PtGa2V2Te7 (#156) was studied in r²SCAN+D4, where its K_0 equals 35 GPa.
omeiite (OsAs2) was studied in r²SCAN, where its K_0 equals 181 GPa.
Within r²SCAN, KNa4Ca4(AsO4)4F (#82) is found to have a K_0 of 70 GPa.
Within PBEsol, Lu2BC2 (#139) is found to have a K_0 of 135 GPa.
Within r²SCAN, Ca2InGa2GeSi2O12F (#11) is found to have a K_0 of 115 GPa.
NdBN2 (P21) was studied in r²SCAN+rVV10, where its K_0 equals 133 GPa.
Zn2SnSb2I2 (#115) was studied in r²SCAN+rVV10, where its K_0 equals 24 GPa.
Within r²SCAN+rVV10, Ba6PdPt2 (#164) is found to have a K_0 of 15 GPa.